Relaxed structures from a DFT study of these cases:
- bulk wurtzite Zn0.67Mg0.33O; ordered alloy with zigzag chains of the rarer cation, stress-free
- bulk rock-salt VN; stress-free
- a shorted capacitor of wurtzite Zn0.67Mg0.33O (0001) between V-ended VN(111) electrodes; 8 cation planes thick, ordered alloy with zigzag chains of the rarer cation, rock-salt VN strained to fit the film, single domain

They can include metastable forms, forms that only their symmetry keeps from distorting, and reference structures, such as a clean host or a free molecule. Many lattices were held, and may come from another functional. Learned potentials proposed many of the starting structures, and made any amorphous part.

A periodic stack of film and electrode (8 Mg, 16 N, 24 O, 20 V and 16 Zn atoms), relaxed in r2SCAN+rVV10 with its third lattice vector free:
84
Lattice="5.6074 0 0 -2.8037 4.8578 0 -0.5604 2.6315 33.075" pbc="T T T"
Zn 0.01 3.201 0.115
O 2.814 1.599 1.72
O 2.856 4.857 1.902
O 0.015 3.258 1.989
Zn 4.652 1.601 2.562
Zn 1.936 3.21 2.566
Mg -0.9 4.904 2.592
O 4.666 1.611 4.511
O 1.888 3.248 4.514
O -0.944 4.879 4.529
Zn 2.805 1.629 5.2
Zn 0.001 3.243 5.15
Mg 2.803 4.868 5.179
O 2.803 1.611 7.15
O -0.001 3.248 7.115
O 2.822 4.859 7.125
Zn 4.685 1.62 7.768
Zn 1.871 3.246 7.765
Mg -0.931 4.853 7.786
O 4.668 1.603 9.726
O 1.861 3.253 9.723
O -0.967 4.853 9.735
Zn 2.788 1.621 10.346
Zn -0.013 3.231 10.356
Mg 2.785 4.855 10.395
O 2.794 1.626 12.299
O -0.007 3.246 12.308
O 2.81 4.861 12.357
Mg -0.909 4.868 12.945
Zn 4.652 1.643 12.963
Zn 1.852 3.225 12.967
O 4.624 1.631 14.913
O 1.82 3.23 14.929
O -0.923 4.874 14.899
Mg 2.799 4.863 15.425
Zn -0.032 3.237 15.695
Zn 2.749 1.629 15.751
Zn 3.996 2.928 17.706
Zn 0.917 1.791 17.956
Mg 0.653 4.9 18.124
O 3.516 1.677 19.419
O -0.735 4.132 19.392
O 2.021 4.149 19.434
V 0.67 3.342 20.641
V 3.439 3.326 20.632
V -0.72 5.755 20.625
V 2.038 5.726 20.684
N -0.748 4.132 21.818
N -2.135 6.563 21.768
N 2.077 4.135 21.917
N 0.669 6.571 21.911
V -0.535 2.636 23.144
V -1.931 5.071 23.139
V 1.979 2.457 23.178
V 0.576 4.886 23.192
N 3.539 3.362 24.238
N 2.136 5.789 24.237
N 0.787 3.382 24.501
N -0.621 5.812 24.502
V 2.334 4.279 25.543
V -0.74 4.091 25.643
V -2.162 6.552 25.647
V 0.939 6.713 25.551
N 2.21 2.582 26.746
N 0.805 5.013 26.74
N -1.975 5.022 26.929
N -0.576 2.59 26.968
V 0.954 3.48 28.028
V -0.485 5.877 28.004
V 3.522 3.374 28.055
V 2.142 5.745 28.057
N -0.553 4.232 29.372
N -1.948 6.649 29.372
N 0.827 6.641 29.384
N 2.243 4.219 29.453
V 0.825 3.398 30.598
V 3.665 3.41 30.612
V -0.567 5.835 30.583
V 2.255 5.857 30.611
O -0.549 4.22 31.93
O 0.845 6.648 31.94
O -1.955 6.655 31.929
Zn 2.259 4.232 32.825
Mg 2.245 7.459 33.07
